DFT results

Within HSE06 hybrid DFT, scheelite ZrGeO4 (under biaxial strain of +1.5% in the (001) plane) is found to have a calculated band gap of 5.59 eV.

Within HSE06 hybrid DFT, Ti5HfN6 (P-3m1) is found to have a calculated band gap of 0.00 eV.

Within r²SCAN-L, RbAg2F3 (Immm) (on the lattice of RbNa2F3) is found to have a calculated band gap of 0.30 eV.

Bi1 Sc3 Se1 Te5 (Cm, no. 8) (under biaxial strain of +2% in the (100) plane) was studied in HSE06 hybrid DFT, where its calculated band gap equals 1.30 eV.

Within B3LYP, Cu3 K3 P2 (R-3m, no. 166) is found to have a calculated band gap of 2.64 eV.

Mg1 Se3 Te1 Zn3 (Pmm2, no. 25) was studied in TPSSh, where its calculated band gap equals 2.08 eV.

Au1 O2 Sr1 (C2/m, no. 12) was studied in HSE06 hybrid DFT, where its calculated band gap equals 2.81 eV.

Within HSE06 hybrid DFT, Be2 S2 Se3 Zn3 (R3m, no. 160) is found to have a calculated band gap of 3.03 eV.